Computed values

monoclinic PdNiGe₂ in P2₁/m by DFT-r2SCAN (remark: doubtful: it includes the strain energy of another functional's geometry) → E_form -0.34 eV/atom
trigonal InScN₂ in P3m1, P3m1 configuration, 38% heteroatomic pairs by DFT-PBE (remark: doubtful: it includes the strain energy of another functional's geometry) → E_form -0.79 eV/atom
tetragonal Nb₄Ni₃P₈ in P4̄m2 by DFT-PBEsol (remark: doubtful: it includes the strain energy of another functional's geometry) → E_form -0.73 eV/atom
hexagonal V₂Mn₁₂P₇ in P6̄ by DFT-PBE → E_form -0.52 eV/atom
Sr2HfPbO6 in P4/mmm by revPBE (remark: doubtful: it includes the strain energy of another functional's geometry) → E_form -2.26 eV/atom
orthorhombic Mn₂AlC₂ in Cmmm by DFT-PBE → E_form 0.40 eV/atom
monoclinic Pt₄Ni₄Ge₃Si₅ in Pm by DFT-PBE (remark: doubtful: it includes the strain energy of another functional's geometry) → E_form -0.46 eV/atom
AlB2-type CrB₂ by BLYP (remark: not the ground state; doubtful) → E_form -0.23 eV/atom; vs lab value: formation enthalpy = -31 kcal/mol (C32, hexagonal)